[DD-RSH-CAM] cubic ordered Mg0.125Zn0.875Se (F-43m), In_Zn defect, ordered compound, not a random alloy, Wyckoff site 4b, 4 × Se at d_avg = 2.47 Å: shortest In–Se bond length, q = +1 = 2.58 Å, off-center displacement of In (charge state +1) = 0.01 Å, shortest In–Se bond length, q = 0 = 2.68 Å, off-center displacement of In (charge state 0) = 0.09 Å, shortest In–Se bond length, q = -1 = 2.78 Å, off-center displacement of In (charge state -1) = 1.12 Å